DFT results

compound & system & theory & remark & result \\
\hline
clean W(110) & reaction C8H17S* → C8H16 + SH* at a full inhibitor layer of 1-octanethiol (bound by OctSH → C8H17S* + ½ H2; 6.1 per nm²), 1.48 nm² supercell & r2SCAN+rVV10 & the saddle may be that of another motion & lower bound on the transition state's imaginary frequency 880 cm-1 \\
(110)-oriented Mo with a (2×1) superstructure of O in threefold hollows (one O per two surface Mo atoms) & MoO2Cl2 adsorbed on a full inhibitor layer of (dimethylamino)trimethylsilane (bound by SiMe3(NMe2) → SiC3H9* + C2H6N*; 1.1 per nm²), 1.82 nm² supercell & optB88-vdW//r2SCAN+rVV10 & not checked against measurements; the inhibitors move aside, over an unknown barrier & molecular adsorption energy (negative if bound) -2.17 eV \\
amorphous HfO$_2$ surface with an OH density of 6.7 nm⁻² and chemisorbed O-Co(C$_5$H$_5$)* formed when cobaltocene reacts at O-H* and releases CpH & H2 adsorbed, 1.19 nm² supercell & transition-state theory on ωB97M-V//r2SCAN+rVV10 & not checked against measurements; one patch of a glass that a learned potential made; the precursor's own reaction is doubtful; the reference surface relaxed to a lower form & log10 of the rate constant of molecular desorption in s⁻¹ (150 °C) 12.6; log10 of the rate constant of molecular desorption in s⁻¹ (250 °C) 12.6; log10 of the rate constant of molecular desorption in s⁻¹ (350 °C) 12.6; log10 of the rate constant of molecular desorption in s⁻¹ (450 °C) 12.5 \\
hydroxylated m-ZrO$_2$($\bar{1}$11) with 4.5 bridging OH/nm² & reaction O-H* + MoO2(acac)2 → O-MoO2(acac)* + Hacac (MoO2(acac)2 = bis(acetylacetonato)dioxomolybdenum), supercell area 1.33 nm², p$_{gas}$ = 10 Pa & transition-state theory on ωB97M-V//r2SCAN+rVV10 & r2SCAN+rVV10 missed its lab check on sticking probabilities; includes a rearrangement of the surface; with estimated vibrations & log10 of the net rate per site in s⁻¹, ignoring competing reactions (150 °C) 3.0; log10 of the net rate per site in s⁻¹, ignoring competing reactions (250 °C) 4.1; log10 of the net rate per site in s⁻¹, ignoring competing reactions (350 °C) 4.1; log10 of the net rate per site in s⁻¹, ignoring competing reactions (450 °C) 3.9 \\
bare TiN(100) surface & reaction ZrCp(NMe2)3 → Zr(C5H5)(NMe2)2* + NMe2* (ZrCp(NMe2)3 = (cyclopentadienyl)tris(dimethylamido)zirconium), 1.16 nm² supercell & RPBE//r2SCAN+rVV10 & r2SCAN+rVV10 missed its lab check on barriers; a higher saddle may lie on the way; a structure isn't fully relaxed; crowded by its periodic images & activation barrier (from the adsorbed state) 0.85 eV; transition-state energy (relative to the separated reactants) 2.29 eV \\
non-crystalline SiO$_2$ with 4.1 surface OH groups per square nanometer & reaction O-[C3H9Si]* + NiCp2 → O-Ni(C5H5)* + [C3H9Si]C5H5 (NiCp2 = bis(cyclopentadienyl)nickel) at a full inhibitor layer of (dimethylamino)trimethylsilane (bound by SiMe3(NMe2) + H* → SiC3H9* + C2H7N; 2.8 per nm²), 1.45 nm² supercell & optB88-vdW//r2SCAN+rVV10 & not checked against measurements; one patch of a glass that a learned potential made; the slab has a lower form & transition-state energy (relative to the separated reactants) 2.51 eV; activation barrier (from the adsorbed state) 3.26 eV; reaction energy (from the separated reactants to the separated products) 1.77 eV \\
bare Ru(0001) & reaction C3H8ClSi* + H2O → SiMe3Cl + OH* at a full inhibitor layer of chlorotrimethylsilane (bound by SiMe3Cl → SiC3H8Cl* + ½ H2; 2.5 per nm²), 1.57 nm² cell, gas at 10 Pa & transition-state theory on r2SCAN+rVV10 & this method missed its lab check on layers' densities and losses; other bonds change too; some of the layer's molecules broke further as it was packed & Arrhenius activation energy of desorption of the gaseous product (250 °C) 0.74 eV; log10 of the prefactor of desorption of the gaseous product in s⁻¹ (250 °C) 16.2; log10 of the rate constant of desorption of the gaseous product in s⁻¹ (250 °C) 9.1 \\
hydroxylated rutile SnO2(110), with 4.7 terminal OH and 4.7 bridging OH per nm² & reaction O-H* + MoO2Cl2 → O-MoOCl2(OH)*, 1.29 nm² cell & r2SCAN+rVV10 & this method missed its lab check on barriers; a lower path may exist; other bonds change too; sensitive to the slab's thickness & activation barrier (from the adsorbed state) 0.54 eV; transition-state energy (relative to the separated reactants) -0.50 eV \\
Si(100)-(2×1) surface with one NH$_2$ and one H per dimer and all NH$_2$ groups aligned on one side of the row & reaction Si-H* + MoOCl4 → Si-MoOCl3* + HCl, 1.18 nm² supercell & rev-vdW-DF2//r2SCAN+rVV10 & r2SCAN+rVV10 missed its lab check on barriers & transition-state energy (relative to the separated reactants) -0.29 eV \\
hydrogen-passivated Si$_{0.5}$Ge$_{0.5}$(100)-(2×1) surface with a single H on every dimer atom & reaction Ge-H* + MoOCl4 → Ge-MoOCl3* + HCl, 1.22 nm² supercell & r2SCAN+rVV10 & one random arrangement of the alloy & H-Cl distance at the transition state (a bond that the reaction forms) 1.74 Å; Mo-Ge distance at the transition state (a bond that the reaction forms) 2.88 Å; Ge-H distance at the transition state (a bond that the reaction breaks) 1.77 Å; lower bound on the transition state's imaginary frequency 516 cm-1 \\
non-crystalline Al$_2$O$_3$ with 7.2 surface OH groups per square nanometer & reaction O-H* + MoCl5 → O-MoCl4* + HCl at a full inhibitor layer of pinacolborane (bound by HBpin + H* → BC6H12O2* + H2; 2.7 per nm²), less one molecule per cell,, 1.11 nm² supercell & rev-vdW-DF2//r2SCAN+rVV10 & not checked against measurements; one patch of a glass that a learned potential made; the slab has a lower form & transition-state energy (relative to the separated reactants) 0.03 eV; activation barrier (from the adsorbed state) 1.10 eV; shift of the transition-state energy by the inhibitor (inhibited less uninhibited surface, each at its best site) 1.04 eV; reaction energy (from the separated reactants to the adsorbed products) -0.80 eV; reaction energy (from the separated reactants to the separated products) -1.08 eV \\
amorphous TiO$_2$ with 4.1 OH per nm² after the reaction O-H* + Ru(C$_6$H$_6$)(chd) → O-Ru(C$_6$H$_6$)(chd·H)* & reaction Ru(C6H6)(chd·H)* + H2 → RuH(C6H6)(chd·H)* + H* (with that H on an atom that held the fragment), 1.46 nm² supercell & r2SCAN+rVV10 & not checked against measurements; a lower path may exist; one patch of a glass that a learned potential made & activation barrier (from the adsorbed state) 1.19 eV; transition-state energy (relative to the separated reactants) 1.10 eV \\
distorted cubic TaN(100), bare & reaction C2H3O2* → CH3* + CO2 at a full inhibitor layer of acetic acid (bound by AcOH → C2H3O2* + ½ H2; 5.2 per nm²), 1.54 nm² supercell & r2SCAN+rVV10 & this method missed its lab check on layers' densities and losses; a higher saddle may lie on the way; the ideal slab's distortion is peculiar to this cell & activation barrier 2.79 eV \\
AlN(0001), with NH2 on three in four of the top Al atoms and NH3 on the rest, carrying the product of N-H* + RuCp2 → N-Ru(C5H5)* + CpH & H2 adsorbed, supercell area 1.00 nm², p$_{gas}$ = 10 Pa & transition-state theory on HSE06-D3(BJ)//r2SCAN+rVV10 & not checked against measurements; the polar slab has an unscreened field; the reference surface relaxed to a lower form & log10 of the equilibrium fractional coverage by the intact molecule, ignoring reactions (250 °C) -7.4 \\
β-Si3N4(0001) with 6.0 Si-H and 6.0 NH per nm² & reaction Ru(tmm)(CO)3 → Ru(tmm)(CO)2* + CO (Ru(tmm)(CO)3 = tricarbonyl(trimethylenemethane)ruthenium), 1.50 nm² cell, gas at 10 Pa & transition-state theory on HSE06-D3(BJ)//r2SCAN+rVV10 & r2SCAN+rVV10 missed its lab check on sticking probabilities; from a constrained structure, not a true saddle; with estimated vibrations & Arrhenius activation energy of the reaction from the adsorbed state (250 °C) 1.49 eV; log10 of the rate constant of the reaction from the adsorbed state in s⁻¹ (250 °C) -3.0; log10 of the reaction probability per collision (250 °C) -14.9 \\
hydroxylated wurtzite ZnO(0001), with 5.6 bridging OH per nm² & reaction [C6H6N]* + HfCl4 → Cl* + [C6H6N]HfCl3 at a full inhibitor layer of aniline (bound by aniline + OH* → C6H6N* + H2O; 4.9 per nm²), less one molecule per cell,, 1.44 nm² cell & r2SCAN+rVV10 & not checked against measurements; the polar slab has an unscreened field & reaction energy (from the separated reactants to the separated products) 0.52 eV \\
Cu2O(100) with 5.6 bridging OH per nm² (a model of copper's native oxide) & bis(acetylacetonato)dioxomolybdenum adsorbed, 1.43 nm² cell, gas at 10 Pa & transition-state theory on HSE06-D3(BJ)//r2SCAN+rVV10 & not checked against measurements; crowded by its periodic images; its electronic state is in doubt & log10 of the equilibrium fractional coverage by the intact molecule, ignoring reactions (250 °C) -4.5 \\
native oxide of Co metal (wurtzite CoO(0001) model, 5.7 bridging OH groups per nm²) & reaction O-H* + Mo(cht)(CO)3 → O-Mo(CO)3(cht·H)* (Mo(cht)(CO)3 = tricarbonyl(cycloheptatriene)molybdenum), 1.40 nm² supercell & r2SCAN+rVV10 & not checked against measurements & reaction energy (from the separated reactants to the adsorbed products) -0.56 eV \\
(0001)-oriented hexagonal La$_2$O$_3$ with a hydroxyl-terminated surface carrying 10.0 OH sites per nm² & reaction MoO2Cl2 → MoO2Cl* + Cl* at a full inhibitor layer of aniline (bound by aniline + OH* → C6H6N* + H2O; 3.3 per nm²), less one molecule per cell,, supercell area 1.20 nm², p$_{gas}$ = 10 Pa & transition-state theory on optB88-vdW//r2SCAN+rVV10 & not checked against measurements; from a constrained structure, not a true saddle; the slab has a lower form; the surface has many forms, and lower ones may exist; with estimated vibrations & log10 of the rate constant of the reaction from the adsorbed state in s⁻¹ (400 °C) 11.2 \\
Mo native oxide, modeled as a-MoO$_3$ with 4.1 OH/nm² & tricarbonyl(trimethylenemethane)ruthenium adsorbed on a full inhibitor layer of butanethiol (bound by BuSH + OH* → C4H9S* + H2O; 4.1 per nm²), less one molecule per cell,, 1.46 nm² supercell & rev-vdW-DF2//r2SCAN+rVV10 & not checked against measurements; one patch of a glass that a learned potential made & molecular adsorption energy (negative if bound) -0.70 eV \\
clean Cu(111) & reaction CoCp(CO)2 → Co(C5H5)(CO)* + CO* (CoCp(CO)2 = dicarbonyl(cyclopentadienyl)cobalt), 0.88 nm² supercell & optB88-vdW//r2SCAN+rVV10 & r2SCAN+rVV10 missed its lab check on barriers; a structure isn't fully relaxed & activation barrier (from the adsorbed state) 0.32 eV; transition-state energy (relative to the separated reactants) -0.64 eV \\